First-principles data

1. Sr3BCNCl2 in Pnma: DFT (r2SCAN) field gradient Vzz (B) -3.32 ×10²¹ V/m², field gradient's asymmetry (B) 0.02, quadrupole coupling size (B) 3.25 MHz, highest NQR line (B) 1.63 MHz, field gradient Vzz (C) -1.62 ×10²¹ V/m², field gradient's asymmetry (C) 0.23
2. spinel magnesium indium selenide: r²SCAN+rVV10 elastic constant (C11) 75.3 GPa, elastic constant (C12) 54.2 GPa, elastic constant (C44) 33.9 GPa
3. Rb₂VCl₄ in #139: hybrid DFT (HSE06) sizes of the largest moments within atomic spheres (V) 2.49 μB
4. huntite-type cerium scandium borate: hybrid DFT (HSE06) computed band gap 4.79 eV